DFT results

Task: estimate the PBEsol ΔSCF on r2SCAN+rVV10 geometries result for a surface Hf atom (bonded to 7 O; 1.8 Å below the adsorbate-free surface's top heavy atom) beside reacted tBuCOOH (split into C5H9O2 (on Hf) and H (on O)) on hydroxylated monoclinic HfO2(-111) surface (2.3 terminal OH/nm², 2.3 bridging OH/nm²) (coverage 0.76 per nm²) (remark: its lab check passed, but had no case like this; its calibration, in a metal, may not carry over; other products may be lower; less sure for a transition metal in a compound).
Answer: E_B(Hf 4f7/2) (adsorbate-free surface E_vac = 0, calibrated to one experimental line) 21.13 eV